{"compound": "rock-salt aluminium nitride", "system": "-3.6% (001) biaxial strain, out-of-plane dimension fixed", "method": "PBEsol", "energy relative to the unstrained cell [meV/atom]": 47.26, "mean in-plane stress, positive in tension [GPa]": -28.08}